First-principles data

We ran hybrid DFT (HSE06) on TiSnPtSe6 (space group P312) (remark: doubtful: it includes the strain energy of another functional's geometry) and found that its energy of mixing from Sn2PtSe6 and Ti2PtSe6 in the P-31m structure is 60.05 meV/atom.